DFT results

Within rev-vdW-DF2, the band of the bend of OH bonded to Zr (mixed with the torsion of OH bonded to Si; one mode per cell) at the reacting site after the step Zr-O-H* + HfCl4 → Zr-O-HfCl3* + HCl (earlier: ZrCl4 binds at O-H and loses Cl as HCl, then H2O replaces the grafted group's Cl with OH, releasing HCl (three times)) on (101) surface of α-cristobalite SiO2 with 4.9 Q³ silanols/nm² (lateral cell size 1.6 nm²) (remark: such values missed their lab check in r2SCAN+rVV10; the product may have lower forms) is found to have a band position (harmonic approximation) of 466 1/cm.
Within RPBE, a Ga dangling bond (backed by three N) near the interface of SiO2 on the polar faces of Al0.25Ga0.75N (0.6 Å into the Al0.25Ga0.75N from interface 1, the metal face, (0001), of Al0.25Ga0.75N against SiO2, total charge 0, reaction: among the atoms of Ga• + HCl, a step that breaks Ga-Cl, Ga-H, Ga-O and Cl-H and forms Al-Cl and O-H) (remark: one path at one site in one model; a more direct path may be much lower; may include a change elsewhere in the stack; not checked against measurements) is found to have a forward activation energy of 0.00 eV and an activation energy of the reverse reaction of 1.08 eV.
Co at the coincidence interface of Mo(110) with Ti(0001) (most stable interstitial site, one solute atom per 1.05 nm², matched at 15:14 surface cells, rotated by 0.4°, Ti strained by 1.4% and -0.6%) was studied in DFT (r2SCAN) (remark: not checked against measurements; an idealized interface, with no sites tried inside the Ti; the partner has distorted), where its solute segregation energy, referenced to a substitutional site in bulk Mo (negative values favour segregation) equals -1.75 eV.
Within HISS, one H substituting for O in amorphous In-Sn-Zn oxide (In:Sn:Zn = 3:1:2) (remark: a learned potential made the glass; not checked against measurements; only 6 of 12 sites gave a value; in r2SCAN it would probably ionise first at some sites) is found to have a σ(Ea,min) over sites for a single metal-to-metal H hop, q = +1 of 0.60 eV.
SiCl4 on Si-terminated IrSi(011) (cell axes b < a < c) pre-covered with 7.6 Cl/nm² (simulation cell of 1.57 nm² in the surface plane) was studied in RPBE//rev-vdW-DF2 (remark: the same calculation in rev-vdW-DF2 missed its lab check on clean surfaces), where its energy of adsorption (negative = exothermic) equals 0.18 eV and its ΔΔE_ads vs. clean surface (positive = weaker binding) equals -0.10 eV.
An N atom (bonded to 2 C and Zr, and to Al of the surface; one of 2 alike) of intact adsorbed Zr(NMe2)4 on adsorbate-free Al (111) facet (adsorption density 0.91 nm⁻²) was studied in r2SCAN ΔSCF on r2SCAN+rVV10 geometries (remark: its lab check passed, but had no case like this), where its N 1s core-level binding energy (CLBE, Fermi-level reference, aligned to one measured peak) equals 398.64 eV.
An O atom (bonded to 3 Ga; 2.99 Å from the defect) at an O vacancy holding one H (charge +1; as H on metal; the missing O was bonded to 1 In and 3 Ga; nearest metals Ga at 1.9 Å, Ga at 2.1 Å, Ga at 2.5 Å, In at 2.5 Å and Ga at 3.2 Å) in amorphous mixed oxide of indium, gallium and zinc in the atomic proportions 1:4:1 was studied in DFT (r2SCAN) (remark: not checked against measurements; a learned potential made the glass; without the cell's charged background, about 0.2 eV higher per unit of positive charge; with the core hole its sign may differ), where its O 1s XPS binding energy shift (initial-state approximation) referenced to the mean of all O sites in the defect-free film equals -0.15 eV and its O 1s binding energy shift without final-state effects, relative to the same atom in the absence of the defect equals 0.22 eV.
Cu on Co sites at the coincidence-matched interface of Ta-terminated WC-type TaN(0001) with B20 CoSi(001) (one solute atom per 1.54 nm², with TaN strained -0.5% and -1.5% to fit a 8:21 surface-cell match at 0° rotation) was studied in RPBE (remark: the same calculation in r2SCAN missed its lab check; an idealized interface, with no sites tried inside the TaN; the interface was relaxed in a higher electronic state; the host has moments that may be an artifact; the conductor would break within itself first), where its change in Griffith work of interfacial separation per solute atom (Rice-Wang, negative if embrittling), solute on the TaN fracture surface equals 0.39 eV.
Within DFT (r2SCAN), an O atom (of a hydroxyl; neighbours In at 2.22 Å (which has 6 O), In at 2.23 Å (6 O), In at 2.27 Å (6 O); H at 0.989 Å; 0.99 Å from the defect) at interstitial H (charge -1; as a hydroxyl; nearest metals In at 2.6 Å, In at 2.7 Å, In at 2.7 Å, In at 2.8 Å and In at 2.9 Å) in amorphous mixed oxide of indium, gallium and zinc in the atomic proportions 2:3:1 (remark: such values missed their lab check; a learned potential made the glass; it may ionize in a larger cell; metals trap two of the electrons, and in HSE06 such forms are almost never as stable as charge +1; includes a lasting rearrangement of the glass) is found to have a NQCC C_Q for ¹⁷O of -5.05 MHz and an electric field gradient asymmetry parameter of 0.42.
the reaction Al(iPr-amd)(CH3)2* → Al(iPr-amd)(CH3)* + CH3* on Al/Cu-terminated θ-CuAl2(101) (iPr-amd: N,N'-diisopropylacetamidinate) was studied in RPBE//rev-vdW-DF2 (remark: an earlier saddle may be higher; no saddle was found on the path), where its E_max of the proposed path vs. gas-phase reactant equals 1.14 eV.
The scandium-aluminum pair (Sc_Si–Al_Si) in 4H-SiC (4H polytype, charge -1, spin 1/2, on the hexagonal site of Si and the quasi-cubic site of Si, about Cs symmetry, nucleus: C with 4 Si at 1.87 to 1.91 Å, 2.81 Å from the atom with the most spin, mean of 2 alike) was studied in r2SCAN on HSE06 geometries (remark: in a test radical the isotropic part was over 25% off the all-electron value), where its isotropic ¹³C hyperfine coupling constant equals 19.8 MHz and its b(¹³C) (where A∥ = a + 2b) equals 6.51 MHz.
Within r2SCAN on r2SCAN+rVV10 geometries, a surface Co atom (bonded to H and 9 Co, and to Si of the adsorbate; 0.1 Å above the adsorbate-free surface's top heavy atom) beside the adsorbed product of the step SiH2Cl* → SiH2* + Cl* (earlier: SiH2Cl2 dissociates at its bond to Cl) on bare Co(0001) (coverage 1.19 per nm²) (remark: the product may have lower forms) is found to have an atoms-in-molecules (AIM) charge on Co in the ground state of -0.04 e, a Q_Bader of Co (final state, incl. core-hole charge) of -0.11 e, an on-site spin magnetic moment μs of Co (ground state, no core hole) of 1.54 Bohr magnetons and a spin moment on the cobalt atom in the core-hole final state of 0.37 Bohr magnetons.
Within PBEsol ΔSCF on r2SCAN+rVV10 geometries, a surface W atom (bonded to H, O and 10 W; 1.1 Å below the adsorbate-free surface's top heavy atom) beside the adsorbed product of the step NH3 → NH2* + H* (NH3 dissociates at a bond to H) on W(110) with half a monolayer of O adsorbed at three-fold hollows in a (2×1) pattern (adsorption density 0.88 nm⁻²) (remark: its lab check passed, but had no case like this; the product may have lower forms) is found to have a W 4f7/2 core-level binding energy (CLBE, Fermi-level reference, aligned to one measured peak) of 31.55 eV and a W 4f7/2 chemical shift referenced to the substrate's own W 4f7/2 line of 0.16 eV.
Within r2SCAN+rVV10, polar orthorhombic (Pca21) ZrO2 with Be on 3.12% of the cation sites and compensating vacancies on 1.56% of the O sites ((001) film at 0% biaxial strain, one quasi-random Zr31BeO63 cell, uniform polarization reversal with the polar and spacer layers swapping roles) is found to have a transition-state volume per cation of 34.01 Å^3 and a theoretical bandgap (at the transition state) of 4.4 eV.
Within DFT (r2SCAN), the silicon-gallium pair (Si_As–Ga_As) in GaAs (charge -1, Cs symmetry, local vibrational mode: the 2nd highest of 3) (remark: the structure may be metastable in r2SCAN) is found to have a proportion of the vibrational mode's kinetic energy localised on the silicon of the defect of 0.79, a squared amplitude of the normalised mass-weighted eigenvector on a Ga atom 2.38 Å from the defect Si, larger of 2 such values of 0.07, a mode KE fraction on one Ga at 2.38 Å from defect Si (lower of 2 values) of 0.07, a fraction of the mode's kinetic energy on a Ga atom 2.41 Å from the defect's Si atom of 0.04, a fraction of the mode's kinetic energy on a Ga atom 2.43 Å from the defect's Si atom of 0.02 and an angle between ⟨100⟩ and the displacement of the defect Si atom of 6 °.
Within DFT-PBEsol, diffusion of the Zr_Sc-v_Sc complex in C-type Sc2O3 (path: the lowest for long-range travel, charge -2) (remark: a rival form or path lies close; not checked against measurements) is found to have a migration volume (positive if pressure raises the barrier) of -4.8 Å^3, a lowest slope of migration energy vs. tensile biaxial strain in the (001) plane among hop orientations of -83 meV/%, a dE_m/dε for in-plane biaxial strain, (001) plane (ε > 0 in tension, max. over orientations) of 180 meV/%, a lowest (signed) strain coefficient of the migration energy among orientations, under uniaxial tension along [110] of -81 meV/% and a largest (most positive) strain coefficient of the migration energy among orientations, under uniaxial tension along [110] of 138 meV/%.
Within rev-vdW-DF2//r2SCAN+rVV10, the etch step *AlCl + HCl(g) → *AlCl-Cl + H (on 1 Cl) (HCl splitting its H-Cl bond; once the site has reacted with 1 HCl) on amorphous Al2O3 with no adsorbates or capping groups (site Al initially bonded to O (1.71 Å), O (1.79 Å), O (1.82 Å) and Cl (2.11 Å), 1.11 nm² cell) (remark: not checked against measurements; one patch of a glass that a learned potential made) is found to have an E_ads of the reactant (negative if bound) of -0.57 eV.
Within r2SCAN+rVV10//rev-vdW-DF2, the I-loss step SiClI* → SiCl* + I* on the ScSi(010) slab (Sc/Si-terminated, bulk cell edges c < a < b) (remark: not checked against measurements; a bond is so stretched that an adsorbate may be little more than its pieces) is found to have a reaction energy E_rxn, non-interacting separate adsorbates of -1.61 eV.
Within HSE06 on r2SCAN geometries, a recoiling O atom in InGaZnO4 (layered, Ga/Zn-ordered structure, axes b < a < c, bonded to 3 In and 1 Zn, 182-atom cell at 0 K, kicked about 3° off [001], 60° from pointing at a bonded neighbour, on a line that passes 1.7 Å from the Zn atom 4.1 Å ahead, one trajectory after a recoil of 14.3 eV) (remark: not checked against measurements; may be off, as a trajectory didn't conserve energy well) is found to have a maximum potential energy along the trajectory relative to the perfect crystal of 11.83 eV.
O_i near the o-Hf0.5Zr0.5O2(100)/a-Al2O3 interface (z = 4.1 Å into a-Al2O3 (z = 0 at interface 1), nearest bonded atoms 3 Al at q = 0 and 3 Al at q = -2) was studied in hybrid DFT (HSE06) (remark: one site in one model; the defect moves or rebonds away from this site; its depth differs with its charge; this method missed its lab check), where its effective correlation energy U for defect charge q = -1 equals -1.12 eV.
cyclo[CH2CH2CH2CH2CH2CH] adsorbed on Al/Ru-terminated RuAl(110) was studied in r2SCAN+rVV10//rev-vdW-DF2 (remark: the same calculation in rev-vdW-DF2 missed its lab check; the slab's lower magnetic state isn't used), where its E_form using CH4 gas and H2 gas as references equals 4.20 eV.
Within DFT (r2SCAN), a near-interface O interstitial at Al2SiO5 on GaN(0001) (4.6 Å on the Al2SiO5 side of interface 2 (N-face GaN(000-1)/a-Al2SiO5), bonded to 2 Al + 1 O at charge 0 and to 2 Al at charge -2) (remark: one site in one model; a metastable level in HSE06; its depth differs with its charge; the same calculation in HSE06 missed its lab check) is found to have an energy of the 0/-1 transition level relative to the valence-band edge of GaN of 0.69 eV.
An O atom (bonded to 1 Ga and 3 Zn; 2.58 Å from the defect) at an O vacancy holding two H (charge +2; as one H on metal and a hydroxyl; the missing O was bonded to 1 Ga and 3 Zn; nearest metals Ga at 1.8 Å, Zn at 1.9 Å, Zn at 2.5 Å, Ga at 3.2 Å and Zn at 3.2 Å) in amorphous Ga-Zn oxide (Ga:Zn = 1:5) was studied in DFT (r2SCAN) (remark: not checked against measurements; a learned potential made the glass; without the cell's charged background, about 0.2 eV higher per unit of positive charge; with the core hole its sign may differ), where its O 1s XPS binding energy shift (initial-state approximation) referenced to the mean of all O sites in the defect-free film equals 0.87 eV and its O 1s binding energy shift without final-state effects, relative to the same atom in the absence of the defect equals 0.69 eV.
Within r2SCAN+rVV10, the band of the rock of CH3 bonded to Mg and Si (mixed with the rock of CH3 bonded to Si; the lower in wavenumber of 2 such; 2 modes per cell) at the reacting site after the step SiMe3(NMe2) → SiMe3* + NMe2* on clean MgO(100) (lateral cell size 1.4 nm²) (remark: such values missed their lab check in r2SCAN+rVV10; the product may have lower forms) is found to have an ω_harm (intensity-weighted mean) of 697 1/cm.
Within transition-state theory with Eckart tunneling on PBE0-D3(BJ)//ωB97X-D3(BJ), the gas-phase reaction Hf(MeCp)2(CH3)2 + Si(NH2)4 → Hf(MeCp)(CH3)2(NH2) + Si(NH2)3(cyclo[C(CH3)CHCHCHCH]) (second reactant: a molecular model of an amino group; surface modeled: silicon nitride) (remark: not checked against measurements; another of the model's groups binds in the highest saddle, which may lie too low) is found to have a log₁₀ of the rate coefficient in cm³ molecule⁻¹ s⁻¹ at 100 °C in the high-pressure limit of -39.6, a log₁₀ of the rate coefficient in cm³ molecule⁻¹ s⁻¹ at 200 °C in the high-pressure limit of -34.8, a log₁₀ of the rate coefficient in cm³ molecule⁻¹ s⁻¹ at 300 °C in the high-pressure limit of -31.6 and a log₁₀ of the rate coefficient in cm³ molecule⁻¹ s⁻¹ at 400 °C in the high-pressure limit of -29.3.
Within rev-vdW-DF2, the reaction Mo(C6H6)2* → Mo(cyclo[CCHCHCHCHCH])(C6H6)* + H* on Si-terminated tetragonal MoSi2(112) precovered with 4.8 H per nm² (simulation cell of 1.65 nm² in the surface plane) (remark: this method missed its lab check on clean surfaces' barriers; the surface itself rearranges) is found to have an activation energy from the adsorbed reactant of 1.22 eV.
Within RPBE//rev-vdW-DF2, the reaction CH3OH* → CH3* + OH* on Ru(0001) precovered with 2.0 CH2CHCHCH2 per nm² (1.02 nm² cell) (remark: not checked against measurements) is found to have a reaction energy E_rxn, non-interacting separate adsorbates of -0.40 eV.
Within rev-vdW-DF2, the (0001) facet of Ti5Si3, Si/Ti-terminated, with adsorbed SiCl (simulation cell of 1.44 nm² in the surface plane) (remark: not checked against measurements; at best metastable in rev-vdW-DF2; the program warned about an electronic state) is found to have an average formation energy per adsorbate at a coverage of 5.6 nm⁻², relative to gas-phase SiH4, HCl and H2 of -1.59 eV.
the protonolysis reaction MoF6(g) + PH3(g) → Mo(PH2)F5(g) + HF(g) was studied in transition-state theory with Eckart tunneling on PBE0-D3(BJ)//ωB97X-D3(BJ) (remark: the same calculation in ωB97M-V missed its lab check on rates), where its log₁₀ of the rate coefficient in cm³ molecule⁻¹ s⁻¹ at 100 °C in the high-pressure limit equals -29.8, its log₁₀ of the rate coefficient in cm³ molecule⁻¹ s⁻¹ at 200 °C in the high-pressure limit equals -26.3, its log₁₀ of the rate coefficient in cm³ molecule⁻¹ s⁻¹ at 300 °C in the high-pressure limit equals -23.9 and its log₁₀ of the rate coefficient in cm³ molecule⁻¹ s⁻¹ at 400 °C in the high-pressure limit equals -22.2.
Within LAK with a full core hole on r2SCAN geometries, an O atom (neighbours Ga at 1.84 Å (which has 4 O), Ga at 1.87 Å (5 O), Ga at 2.06 Å (5 O)) in amorphous Ga2O3 (defect-free, melt-quenched sample 7, broadened by 1 eV, energy scale aligned to the experimental peak of ZnO) (remark: not checked against measurements; a learned potential made the glass) is found to have an O K-edge absorption intensity at the top of peak 1 of 3 (as a cross section) of 0.80 Mb, an O K-edge XANES peak height (absolute cross section, 2nd of 3 peaks) of 0.96 Mb and an O K-edge XANES peak cross-section (peak 3 of 3) of 0.96 Mb.
MeOH adsorbed on bare WC(0001), ending in W (molecularly adsorbed at 1.14 per nm²) was studied in rev-vdW-DF2 (remark: the same calculation in r2SCAN+rVV10 missed its lab check), where its adsorption energy, defined as E(adsorbate/surface) − E(surface) − E(free adsorbate) equals -0.91 eV.
Within rev-vdW-DF2, subsurface interstitial N under the Al-terminated NiAl(100) surface (the most weakly bound atom of an adsorbed layer of 4.5 N atoms/nm² (3 per cell), with the others left on the surface, most stable site 2.15 to 4.3 Å deep) is found to have a vertical offset of N above the highest atoms of the clean substrate of -4.12 angstrom, a shortest N–Ni distance of 1.90 angstrom, a shortest N–Al distance of 1.93 angstrom, a distance d_N–N to the nearest neighbouring N of the overlayer of 5.66 angstrom and a Bader charge on N of -2.17 e.